In the lab, BaAl2S4 (cubic, Pa-3) shows a band gap of 4.1 eV.
Task: estimate the r2SCAN + SOC result for BaAl2S4 (Cccm).
Answer: bandgap (r2SCAN, SOC included) 4.12 eV

Q: What does r²SCAN give for YMgPt2Al2 (P-3m1, No. 164)?
A: The absorptive part of the interband relative permittivity at 3 eV is 9.6 and the absorptive part of the interband relative permittivity at 5 eV is 7.2.

Q: What does r²SCAN give for YFe5Al7 (Imm2, No. 44)?
A: The electric field gradient (EFG) Vzz at yttrium nuclei is 2.87 ×10²¹ V/m² and the Y quadrupolar asymmetry parameter ηQ is 0.43.

Task: estimate the r²SCAN result for V3MoRh6 (P21/m).
Answer: heat of formation -0.36 eV atom⁻¹

Task: estimate the r²SCAN result for Ra2LuPoO6 (Fm-3m, No. 225).
Answer: electron occupation of the 2p subshell per oxygen atom 5.1 and occupied O 2p band centre relative to EF -2.93 eV

Task: estimate the HSE06 result for TlCuNpS3 (Cmcm, No. 63).
Answer: calculated E_gap 1.68 eV

Task: estimate the r²SCAN result for Ca2Pt4Al3 (Cmce).
Answer: atomic volume 17.8 Å3/atom

Task: estimate the r²SCAN result for Sr2Ag3Ge (Pmm2, No. 25).
Answer: electron occupation of the 4d subshell per silver atom 9.9, occupied Ag 4d band centre relative to EF -4.95 eV, electron occupation of the 4s subshell per germanium atom 1.7, occupied Ge 4s band centre relative to EF -8.30 eV, electron occupation of the 4p subshell per germanium atom 3.7 and occupied Ge 4p band centre relative to EF -1.94 eV